DFT results

compound; symmetry; method; ⟨ωp⟩ [eV]
orthorhombic Zr₂HIBr₅; Amm2; r2SCAN, from the Fermi surface; 1.85